Calculated properties

compound; functional; remark; result
melt-quenched amorphous Si0.59K0.3Mg0.11Ox; r²SCAN+rVV10; a learned potential made the glass; "density 2.347 g/cm³; Young's modulus 48.3 GPa; mean coordination of the cations 4.87; mean bond length 2.186 Å; formation energy -2.85 eV/atom"
amorphous Co83P17; r²SCAN; a learned potential made the glass; "density 8.268 g/cm³; mean coordination 12.2; mean bond length 2.478 Å; formation energy -0.0670 eV/atom"
amorphous Ga51Si30W19 oxide; r²SCAN+rVV10; a learned potential made the glass; "density 4.305 g/cm³; Young's modulus 58.0 GPa; mean coordination of the cations 4.38; mean bond length 1.801 Å; formation energy -2.30 eV/atom"
melt-quenched amorphous La0.5Nb0.37Ba0.13Ox; r²SCAN+rVV10; a learned potential made the glass; "density 5.578 g/cm³; Young's modulus 63.1 GPa; mean coordination of the cations 6.55; mean bond length 2.369 Å; formation energy -3.39 eV/atom"
melt-quenched amorphous Ge–Sb–Te–S (20 at.% Ge, 5 at.% Sb, 25 at.% Te and 50 at.% S); r²SCAN+rVV10; a learned potential made the glass; "density 3.762 g/cm³; Young's modulus 16.1 GPa; mean coordination 2.48; mean bond length 2.380 Å; formation energy -0.162 eV/atom"
melt-quenched amorphous Si-O-N (N/(N+O) = 0.7); r²SCAN+rVV10; a learned potential made the glass; "density 2.945 g/cm³; Young's modulus 204 GPa; mean coordination of the cations 4.01; mean bond length 1.714 Å; formation energy -1.54 eV/atom"
a-Fe–Co–Cr–B (38 at.% Fe, 27 at.% Co, 7 at.% Cr and 28 at.% B); r²SCAN; a learned potential made the glass; "density 7.450 g/cm³; mean coordination 12.0; mean bond length 2.402 Å; formation energy 0.00759 eV/atom"
amorphous calcium-lanthanum-titanium (50 at.% Ca, 30 at.% La and 20 at.% Ti); r²SCAN; a learned potential made the glass; "density 3.263 g/cm³; mean coordination 12.1; mean bond length 3.689 Å; formation energy 0.189 eV/atom"